DFT results

| Formula | Space group | Case | Theory | Mean nearest-neighbour distance [angstrom] | Separation of the film's two opposite outermost atomic planes [angstrom] | Closest atom–atom distance [angstrom] |
|---|---|---|---|---|---|---|
| TiNb | P4/mmm | (110) surface, 7.2 Å film | DFT (r2SCAN) | 2.762 | 4.825 | 2.706 |